We ran OFR2 on ZrSnTe (P4/nmm) (remark: doubtful) and found that its density of states within about 0.2 eV of the Fermi level is 0.202 states/eV per atom.